Computed values

Q: What does HSE06//r2SCAN+rVV10 give for the reaction HF(g) → F(surface) + 1/2 H2(g) on F/AlN(10-10) with 6.5 F atoms nm⁻² adsorbed on the originally clean surface (periodic surface cell, 0.93 nm² in area) (remark: not checked against measurements; a rebuilt layer, which a real surface needn't reach)?
A: The average reaction energy from zero to this coverage is -1.68 eV.

Task: estimate the r2SCAN+rVV10 result for the reaction H2S(g) → S(surface) + H2(g) on initially bare Ge(100), with buckled dimers (p(2×2)), after adsorbing 3.1 S per nm² (1.28 nm² cell) (remark: this method missed its lab check on metals; a rebuilt layer, which a real surface needn't reach).
Answer: average reaction energy from zero to this coverage -0.96 eV

Q: What does r2SCAN+rVV10 give for the reaction 1/2 Br2(g) → Br(surface) on Si(111) slab with Br surface coverage of 1.3 atoms per square nanometre, built from the bare (2×2) surface with adatoms and rest atoms (periodic surface cell, 1.53 nm² in area) (remark: this method missed its lab check on metals)?
A: The average reaction energy from zero to this coverage is -2.43 eV.

Task: estimate the rev-vdW-DF2//r2SCAN+rVV10 result for the reaction Br(g) → Br(surface) on initially bare Ru(10-10), after adsorbing 4.4 Br per nm² (0.92 nm² cell) (remark: r2SCAN+rVV10 missed its lab check; r2SCAN+rVV10's magnetism here may be an artefact).
Answer: average reaction energy from zero to this coverage -3.78 eV

Task: estimate the HSE06//r2SCAN+rVV10 result for the reaction N(surface) + 3 HBr(g) → 3 Br(surface) + NH3(g) on β-Si3N4(10-10) after exchange of 4.5 N/nm² for Br at a Br:N ratio of 3:1, starting from the bare surface (periodic surface cell, 1.32 nm² in area) (remark: not checked against measurements; a rebuilt layer, which a real surface needn't reach).
Answer: average reaction energy from zero to this coverage -3.45 eV and mean energy change of the reaction on going from 3.0 nm⁻² to this coverage -3.01 eV

Task: estimate the HSE06//r2SCAN+rVV10 result for the reaction OH(surface) + HCl(g) → Cl(surface) + H2O(g) on Cl-for-OH exchanged GaN(10-10) at 6.1 per nm², with one OH on each top Ga and one H on each top N before the exchange (periodic surface cell, 0.99 nm² in area) (remark: not checked against measurements).
Answer: average reaction energy from zero to this coverage -0.42 eV and mean energy change of the reaction on going from 4.1 nm⁻² to this coverage -0.30 eV

Task: estimate the r2SCAN+rVV10 result for the reaction N(g) → N(surface) on initially bare Ag(111), after adsorbing 13.9 N per nm² (0.86 nm² cell) (remark: this method missed its lab check; a rebuilt layer, which a real surface needn't reach; the slab may be too thin).
Answer: average reaction energy from zero to this coverage -2.19 eV

Q: What does RPBE//r2SCAN+rVV10 give for the reaction HF(g) → F(surface) + 1/2 H2(g) on F/Au(111) with 4.6 F atoms nm⁻² adsorbed on the originally clean surface (periodic surface cell, 0.87 nm² in area) (remark: r2SCAN+rVV10 missed its lab check)?
A: The average reaction energy from zero to this coverage is 1.41 eV.

Q: What does RPBE//r2SCAN+rVV10 give for the reaction N(g) → N(surface) on N/InP(110) with 2.7 N atoms nm⁻² adsorbed on the originally clean surface (periodic surface cell, 1.47 nm² in area) (remark: r2SCAN+rVV10 missed its lab check on metals; a rebuilt layer, which a real surface needn't reach)?
A: The average reaction energy from zero to this coverage is -4.58 eV.

Task: estimate the rev-vdW-DF2//r2SCAN+rVV10 result for the reaction HF(g) → F(surface) + 1/2 H2(g) on F/Rh(111) with 4.0 F atoms nm⁻² adsorbed on the originally clean surface (periodic surface cell, 0.75 nm² in area) (remark: r2SCAN+rVV10 missed its lab check; r2SCAN+rVV10's magnetism here may be an artefact).
Answer: average reaction energy from zero to this coverage 0.13 eV

Q: What does r2SCAN+rVV10 give for the reaction 1/2 Cl2(g) → Cl(surface) on initially bare 4H-SiC(11-20), after adsorbing 3.7 Cl per nm² (1.07 nm² cell) (remark: this method missed its lab check on metals)?
A: The average reaction energy from zero to this coverage is -2.45 eV and the mean energy change of the reaction on going from 1.9 nm⁻² to this coverage is -2.44 eV.

Task: estimate the rev-vdW-DF2//r2SCAN+rVV10 result for the reaction HBr(g) → Br(surface) + 1/2 H2(g) on rearranged bare C54-TiSi2(001) carrying 15.3 adsorbed Br per nm² (periodic surface cell, 1.57 nm² in area) (remark: not checked against measurements; a lower structure may exist; a rebuilt layer, which a real surface needn't reach; r2SCAN+rVV10's magnetism here may be an artefact).
Answer: average reaction energy from zero to this coverage -1.04 eV